Calculated properties

rhombohedral B2O6SrTl (R-3); MACE-MPA-0 (machine-learned potential); shear modulus (Hill average): 24.77 GPa; Young's modulus (Hill average): 66.68 GPa; elastic constant C11: 128.9 GPa; elastic constant C12: 64.71 GPa; elastic constant C13: 51.44 GPa; elastic constant C33: 81.42 GPa
trigonal CaLi2P2Sr (P-3m1); r2SCAN; volume: 20.6 Å³ per atom
Pb4S2SeTe (I-42m); r2SCAN; hole mass (harmonic mean over directions): 0.559 m_e
monoclinic Cu2HgSeSiTe3 (Cm), under uniaxial strain of -2.4% in the [100] direction; r2SCAN; lattice constant a: 8.352 Å; lattice constant b: 8.579 Å; lattice constant c: 7.176 Å; density: 6.439 g/cm³; mean distance to the nearest neighbour: 2.485 Å; shortest distance from Cu to its first shell of neighbours: 2.420 Å
cubic AlCoMn2 (F-43m), under uniaxial strain of +0.5% in the [001] direction; PBEsol (remark: doubtful); lowest optical phonon at the zone centre (negative if imaginary): 255.4 cm⁻¹
trigonal Al2MnPd9 (P-3m1); PBEsol+DMFT; largest lasting moment of a d shell in the paramagnet: 4.138 μB; largest instantaneous moment of a d shell: 4.220 μB
rhombohedral MoS4Ti (R3m); HSE06+D3(BJ) (remark: without LO-TO splitting); top optical phonon: 489 cm⁻¹
tetragonal AlMoPt6 (P4/mmm); PBEsol; lowest optical phonon at the zone centre (negative if imaginary): 86.65 cm⁻¹; resistivity from phonons at 300 K (in the basal plane): 27.95 μΩ cm; resistivity from phonons at 300 K (along c): 95.40 μΩ cm; electron-phonon coupling constant λ: 0.454; electrons' mean free path at 300 K: 3.753 nm